Compound  Symmetry  System  Theory  Remark  Result
AlN(10-10), with one NH2 on each top Al and one H on each top N  -  band of the rock of CH3 bonded to N (mixed with the rock of CH3 bonded to C; the higher in wavenumber of 2 such; 3 modes per cell) at the reacting site after the step N-H* + Hf(NEtMe)4 → N-Hf(NEtMe)3* + HNEtMe, 0.9 nm² cell  rev-vdW-DF2  the product may have lower forms  intensity-weighted mean harmonic frequency 1196 cm⁻¹
N_O defect near the interface between amorphous Al2O3 and the amorphous InGaZnO4 beneath it  -  2.7 Å into the amorphous InGaZnO4 from interface 2, at a site bonded to 1 Ga + 2 In + 1 Zn, Fermi level at the VBM of amorphous InGaZnO4, against N2 molecules and O2 molecules  HISS  one site in one model; the defect moves or rebonds away from this site; not converged with the cell's size; an unsure charge correction; not checked against measurements  ΔE_f, charge state +5 -8.23 eV; ΔE_f, charge state +4 -6.60 eV
amorphous ternary oxide containing indium and zinc in a mole ratio of 1 to 3  -  Zn atom (with a share of the trapped electrons; neighbours O at 1.96, 2.01 and 2.01 Å; nearest metal Zn at 2.80 Å; 1.48 Å from the defect) at an O vacancy (charge 0; the missing O was bonded to 1 In and 3 Zn; nearest metals Zn at 1.5 Å, Zn at 1.5 Å, In at 2.1 Å, Zn at 2.5 Å and Zn at 3.0 Å)  r2SCAN meta-GGA  a learned potential made the glass; it may ionize in a larger cell  gain ΔN_s in sphere-integrated s-state occupation, referenced to the same atom in the defect-free system 0.04
XeF2 adsorbate on F-modified α-cristobalite SiO2(101) (F: 4.9 nm⁻²)  -  adsorbed as the whole molecule, 0.61 per square nanometre  HSE06-D3//r2SCAN+rVV10  not checked against measurements  E_slab+ads − E_slab − E_ads,free -0.34 eV
reaction Zr(cyclo[CCHCHCHCH])(Cp)* → Zr(Cp)* + cyclo[CCHCHCHCH]* on Si-terminated ZrSi2(021) (axes c < a < b)  -  -  harmonic transition-state theory on rev-vdW-DF2  this method missed its lab check on barriers  base-10 logarithm of the forward reaction rate constant in s⁻¹ at 200 °C -5.8; base-10 logarithm of the forward reaction rate constant in s⁻¹ at 300 °C -2.5; base-10 logarithm of the forward reaction rate constant in s⁻¹ at 400 °C -0.1; log10 of the reverse rate constant in s⁻¹ at 300 °C, per site at unit coverages 1.2
dissociation of adsorbed Mo(C6H6)(CO)3 to adsorbed Mo(C6H6)(CO)2 and CO on the Mo(110) surface with NH preadsorbed at a coverage of 9.1 nm⁻²  -  1.75 nm² surface supercell  harmonic transition-state theory on RPBE//rev-vdW-DF2  the barrier may be too high, as the path starts above the reactants' lowest state; counts from the reactant's rearranged layer; the top may be too high, as its layer is in a higher form than the reactant's; may be too fast, as any rise to the separated fragments isn't counted  log10 of the probability of reaction per impinging gas molecule at 300 °C, provided the layer does not block it -13.3
Ti2N  P42/mnm  Cr migration by the vacancy mechanism, on Ti's site, paired with a vacancy of Ti  r2SCAN meta-GGA  -  Cr magnetic moment at the saddle point 2.25 μ_B; saddle-point relaxation volume -4.7 Å³; d_min(Cr-N) at the TS 2.00 Å
tetragonal O3SrTi  I4/mcm  vanadium dopant on a Ti site, total magnetic moment 0 μB for q = +1 and 1 μB for q = 0  DD-r2SCAN  depends on the cell's size; may include a distortion of the host itself; such barriers missed their lab check, and real ones can be far lower  Marcus barrier height for electron trapping at the defect with charge +1 0.06 eV; classical hole-capture energy barrier from the crossing of the configuration-coordinate curves, initial charge 0 0.29 eV; nonradiative hole capture barrier in the Marcus approximation, charge state 0 before capture 0.19 eV
hydroxylated (-111) face of monoclinic-phase HfO2 bearing 2.3 terminal and 2.3 bridging OH groups per square nanometer  -  surface O atom (bonded to 3 Hf, and to Zr of the adsorbate; 1.2 Å below the adsorbate-free surface's top heavy atom) beside the adsorbed product of the step O-Zr(C5H5)(NMe2)2* + H2O → O-Zr(C5H5)(NMe2)(OH)* + HNMe2 (earlier: ZrCp(NMe2)3 binds at O-H and loses NMe2 as HNMe2), surface coverage 0.76 nm⁻²  HSE06 ΔSCF on r2SCAN+rVV10 geometries  its lab check passed, but had no case like this; the product may have lower forms  O 1s BE (vs. E_vac of the adsorbate-free surface, one-point calibration to experiment) 535.15 eV; O 1s BE shift from the substrate signal -0.05 eV
extra Ag atom in amorphous sp²-bonded BN  -  q = -1, ensemble mean over amorphous models, lowest-energy site in each  r2SCAN meta-GGA  the glass is a bond-switching model; the guest binds to a flaw of the glass in some cells; charge or spin leaves the guest in some cells  atoms-in-molecules (AIM) charge on Ag 0.40 e; M_tot 0.0 μ_B
amorphous ternary oxide containing gallium and zinc in a mole ratio of 1 to 5  -  O atom (bonded to 4 Zn; 3.04 Å from the defect) at an O vacancy (charge +2; the missing O was bonded to 4 Zn; nearest metals Zn at 2.1 Å, Zn at 2.4 Å, Zn at 2.6 Å, Zn at 3.0 Å and Ga at 3.2 Å)  r2SCAN meta-GGA  not checked against measurements; a learned potential made the glass; includes a lasting rearrangement of the glass; without the cell's charged background, about 0.2 eV higher per unit of positive charge; with the core hole its sign may differ  O 1s XPS binding energy shift (initial-state approximation) referenced to the mean of all O sites in the defect-free film -0.23 eV; ΔE_B(O 1s, initial state) with respect to the same site in the defect-free cell 0.22 eV
Mn_Si at the Σ5 (310)[001] STGB in fluorite-type CoSi2  -  with 1.12 solute atoms per square nanometre  r2SCAN meta-GGA  a lower structure may exist  shortest manganese-cobalt distance 2.43 Å; shortest manganese-silicon distance 2.45 Å; Bader partial charge on the Mn solute 0.76 e; increase in normal expansion over the pure, solute-free grain boundary -0.02 Å; μ(Mn solute) 3.65 μ_B
amorphous ternary oxide containing indium and gallium in a mole ratio of 3 to 1  -  O atom (bonded to 3 In and 1 Ga; to 2 In and 1 Ga without the defect; 3.90 Å from the defect) at an O vacancy (charge +2; the missing O was bonded to 3 In and 1 Ga; nearest metals In at 1.9 Å, In at 2.2 Å, Ga at 2.4 Å, In at 2.6 Å and In at 3.3 Å)  r2SCAN meta-GGA  such values missed their lab check; a learned potential made the glass  C_Q(¹⁷O) -2.84 MHz; EFG asymmetry parameter η 0.68
regular Si-Si bond with added NH near the interface of Si4O5N2 on Si(001)  -  at a depth of 0.1 Å in amorphous Si4O5N2 from interface 2  r2SCAN meta-GGA  one site in one model; one charge is only metastable; a lower structure may be missing; the passivant doesn't stay bonded at the defect; the defect moves or rebonds away from this site; the same calculation in HSE06 missed its lab check  trap energy E_T − E_V for the +2/0 transition, referenced to the Si valence band -0.75 eV; trap energy E_T − E_V for the +1/0 transition, referenced to the Si valence band -1.44 eV
zircon (O4SiZr)  -  W dopant on a Zr site (WZr), using elemental reference phases for the atomic chemical potentials  rev-vdW-DF2 with HSE06 band edges  not checked against measurements  E_form (E_F at midgap) 6.21 eV; q minimizing the formation energy E_f(q) at E_F = E_g/2 above the VBM 1 e
pristine Ir(111)  -  band of the C-H stretch of CH3 bonded to N (the higher in wavenumber of 2 such; 2 modes per cell) at the reacting site after the step SiMe3* → SiMe2* + Me* (earlier: SiMe3(NMe2) dissociates at its bond to NMe2), 1.0 nm² supercell  r2SCAN+rVV10  such values missed their lab check in r2SCAN+rVV10; the product may have lower forms  intensity-weighted mean harmonic frequency 3010 cm⁻¹; anharmonicity-corrected wavenumber (Morse model) 2844 cm⁻¹; harmonic wavenumber ν̃ of the deuterated analogue (D instead of H) 2204 cm⁻¹